First-principles data

ScInAl2N4 in P4/mmm by DFT-HSE06 -> computed energy gap 2.60 eV
BeCu2PbSe4 in #39 by DFT-r2SCAN -> average DOS within approximately ±0.4 eV of the Fermi level 0.352 states/eV per atom, energy relative to the I-42m ordering 11.84 meV atom⁻¹